First-principles data

vdW-DF2 run on EuNiSi2(0 0 1) (Cmcm, #63), 4.0 Å slab (remark: not the ground state) finished: magnetic moment per atom = 1.77 μ_B/atom
HSE run on Zr3Nb2N5 (C2/m, #12) finished: electronic DOS in a window of about ±0.4 eV centered on the Fermi energy = 0.263 states/eV per atom